DFT results

MgHgTe2 (P3m1) | r²SCAN+rVV10 | energy of the nonpolar reference structure relative to the polar phase 128 meV per atom
BeAl2S4 (I-42m), at 300 K | r2SCAN | phonon thermal conductivity in the a direction inside one 100 nm grain 12 W m-1 K-1 | single-grain lattice thermal conductivity κl (b axis, 100 nm grain) 12 W m-1 K-1 | c-axis lattice thermal conductivity of a single 100 nm grain 13 W m-1 K-1
Pt₄Cu₃CaO₁₂ (Im3̄) | r2SCAN (remark: has imaginary modes) | minimum phonon frequency (negative if imaginary) -73 1/cm | maximum phonon wavenumber 671 1/cm | highest LO phonon frequency at Γ 668 1/cm
SiP₂Se₆ (R3) | r²SCAN+rVV10 and r²SCAN (remark: signs depend on the cell's orientation) | piezoelectric coefficient d11 0.1 pC/N | piezoelectric coefficient d14 -4.6 pC/N | piezoelectric coefficient d15 5.5 pC/N | piezoelectric coefficient d22 -2.2 pC/N | piezoelectric coefficient d31 -0.1 pC/N | piezoelectric coefficient d33 0.5 pC/N